r2SCAN+rVV10 predicts that CsRbCd2MnTe4 (Ima2) has a bulk modulus of 20 GPa.